Simulation summary

We ran r2SCAN+rVV10 on Sc3Ni2PtBi3 (I-4m2) and found that its density-of-states mass of the electrons is 3.29 mₑ, its electron mass in the lightest direction is 0.83 mₑ, its electron mass in the heaviest direction is 2.54 mₑ, its electrons' distance to the next band at their edge is 0.35 eV, its density-of-states mass of the holes is 0.82 mₑ and its hole mass in the lightest direction is 0.35 mₑ.